Crystal & Space group & Method & Remark & Electron band mass [m_0] \\
\hline
tetragonal Sr4BaO5 & I4/m, tetragonal & DFT (PBEsol) & doubtful & 0.50 \\